Simulation summary

Formula & Theory & Remark & log10 of the rate per molecule in s⁻¹ at a co-reactant partial pressure of 100 Pa and 200 °C & log10 of the rate per molecule in s⁻¹ at a co-reactant partial pressure of 100 Pa and 300 °C & log10 of the rate per molecule in s⁻¹ at a co-reactant partial pressure of 100 Pa and 400 °C \\
\hline
gas-phase reaction NiF2 + H2 → NiHF + HF & transition-state theory on ωB97M(2)//PBE0-D3(BJ) & not checked against measurements; the saddle lies below the separated products; oxidative addition wasn't searched & -3.8 & -2.2 & -1.2 \\